We ran LDA on an antimony atom occupying a selenium lattice site in ordered MoS1.5Se0.5 in P3m1, No. 156 (1 in 4) (remark: doubtful) and found that its total spin moment per cell is 0.000 μ_B and its largest local spin magnetic moment μ_spin is 0.000 μ_B. We ran LDA on a chlorine atom occupying a selenium lattice site in antifluorite lithium selenide (1 in 16) (remark: doubtful) and found that its total spin moment per cell is 0.000 μ_B and its largest local spin magnetic moment μ_spin is 0.000 μ_B. We ran LDA on a neutral manganese-site vacancy in Mg3MnTe4 in P-4m2, No. 115 (32-atom cell) and found that its total spin moment per cell is 3 μ_B and its largest local spin magnetic moment μ_spin is 4.408 μ_B. We ran PBEsol on N substituting for O (3-fold site) in high-temperature clinoenstatite (MgSiO3) in C2/c (8.33% N) and found that its total spin moment per cell is 1 μ_B. We ran PBE+rVV10L on a mercury atom occupying an aluminum lattice site in AlBN2 in Pmc21, No. 26 (12.5% Hg) and found that its total spin moment per cell is 0.976 μ_B and its largest local spin magnetic moment μ_spin is 0.199 μ_B. We ran PBE on a nitrogen atom occupying an oxygen lattice site (site 3 of 3) in Ruddlesden–Popper Sr3Ti2O7 (7.14% N) and found that its total spin moment per cell is 1 μ_B and its largest local spin magnetic moment μ_spin is 0.555 μ_B. When an iron atom occupying a platinum lattice site in L10 PtPd in P4/mmm, No. 123 (under -0.75% of biaxial strain in the (001) plane, 6.25% Fe) is calculated with PBE, the total spin moment per cell is 6.422 μ_B and the largest local spin magnetic moment μ_spin is 3.309 μ_B. When a neutral tungsten-site vacancy in a sheet of ordered W0.5Mo0.5Se2 (36-atom cell) is calculated with PBEsol (remark: doubtful), the total spin moment per cell is 2.002 μ_B. When a neutral native carbon interstitial in Na2Sr2CS in P-6, No. 174 (36-atom cell) is calculated with PBE (remark: doubtful), the total spin moment per cell is 0.445 μ_B and the largest local spin magnetic moment μ_spin is 0.031 μ_B. We ran PBEsol on a neutral zinc-site vacancy (site 5 of 5) in MgZn5S4Te2 in P3m1, No. 156 (36-atom cell) (remark: doubtful) and found that its total spin moment per cell is 0.262 μ_B and its largest local spin magnetic moment μ_spin is 0.045 μ_B. We ran r2SCAN+rVV10 on an arsenic atom occupying a selenium lattice site in ThOSe (thorium oxyselenide) in P4/nmm, No. 129 (1 in 8) and found that its total spin moment per cell is 1 μ_B and its largest local spin magnetic moment μ_spin is 0.411 μ_B. When a lead atom occupying an aluminum lattice site in ordered Ga0.5Al0.5N in C222, No. 21 (under -0.5% of biaxial strain in the (110) plane ({100} on the underlying cubic axes), 1 in 8) is calculated with r2SCAN, the total spin moment per cell is 0.936 μ_B and the largest local spin magnetic moment μ_spin is 0.145 μ_B.